Task: estimate the r2SCAN meta-GGA result for weberite-type NbLa₃O₇ (Pnma).
Answer: B_0 111 GPa

Q: What does r2SCAN+rVV10 give for HgCs₂SiTe₄ (P1̄)?
A: The B_0 is 12 GPa.